DFT results

LaMn2SbAs [Cmcm] by GGA-PBEsol -> ΔEf -0.5 eV/atom
ZrTi3Au4Al4 [C2/m] by GGA-PBEsol -> ΔEf -0.6 eV/atom
In3Al2SbTe6 [C2/m] by r2SCAN+SOC (remark: doubtful: it includes the strain energy of another functional's geometry) -> ΔEf -0.3 eV/atom
Au5InGe [P4/mmm] by HSE (remark: doubtful: it includes the strain energy of another functional's geometry) -> ΔEf 0.0 eV/atom